Simulation summary

We ran HSE06 hybrid DFT on Ca2 Ni1 O6 Te1 [No. 14] and found that its calculated band gap is 4.21 eV. We ran r2SCAN meta-GGA on Hf2SnSb3 [P-4m2] and found that its calculated band gap is 0.00 eV. We ran HSE06 hybrid DFT on TiFeIrGa [F-43m] and found that its calculated band gap is 0.88 eV. When Ba2 O7 U2 [No. 74] is calculated with HSE06 hybrid DFT, the calculated band gap is 3.50 eV. We ran r2SCAN meta-GGA on Ca2 Cu1 N1 Rh1 [No. 123] and found that its calculated band gap is 0.00 eV. We ran r²SCAN+U on O13 P3 W2 [No. 14] and found that its calculated band gap is 1.23 eV. When Li3 Mn2 Sc1 Se6 [No. 12] is calculated with HSE06 hybrid DFT, the calculated band gap is 0.00 eV. We ran r2SCAN meta-GGA on Ag1 Co1 Sc4 [No. 216] and found that its calculated band gap is 0.00 eV. When Cs1 Eu1 Te3 Zn1 [No. 63] is calculated with HSE06 hybrid DFT, the calculated band gap is 0.00 eV. When Ca3NiSn3 [C2/m] is calculated with r2SCAN meta-GGA, the calculated band gap is 0.00 eV. We ran r2SCAN meta-GGA on Ba2 Np1 O6 Pb1 [No. 12] and found that its calculated band gap is 2.02 eV. We ran HSE06 hybrid DFT on Ca1 Mg2 Mn1 S4 [No. 139] and found that its calculated band gap is 3.01 eV.